DFT results

When a two-dimensional structure of TaSe2 (on the lattice of TaS2) is calculated with DFT-PBE, the mean distance to the nearest neighbour is 2.585 Å, the height between the outermost atoms is 3.444 Å and the mean distance from the Se site to its 3 nearest neighbours is 2.585 Å.
Experimentally, ZnAu (Pm-3m) has a formation enthalpy of -46.1 kJ/mol (298 K). When B2 ZnAu (Pm-3m) is calculated with DFT-PBEsol, the formation energy is -0.22 eV/atom.
When TaPtS4 (P2/m) (at 0.5 GPa) is calculated with PBE+D3(BJ), the density of states within about 0.2 eV of the Fermi level is 0.577 states/eV per atom.
When cubic perovskite ZrBaO3 (-1% uniaxial strain along [111]) is calculated with RPBE, the energy relative to the unstrained cell is 1.059 meV/atom and the uniaxial stress, positive in tension is -2.126 GPa.
When In4PAsSb2 (P3m1) (-0.75% biaxial strain in the (0001) plane) is calculated with DFT-PBE, the volume is 32.1 Å³/atom.
In the lab, unstrained NiMn (L1_0, P4/mmm) shows a band gap of 0 eV (a metal, no gap). We ran PW91 on B2 NiMn (Pm-3m) (-4.5% uniaxial strain along [111]) and found that its theoretical band gap is 0.00 eV.
When NbTaK2O6 (P4/mmm) is calculated with RPBE, the volume is 13.3 Å³/atom.
We ran DFT-PBE on Cr4YSi2 (P4_2/mnm) and found that its net magnetic moment is 0.00 μB/atom.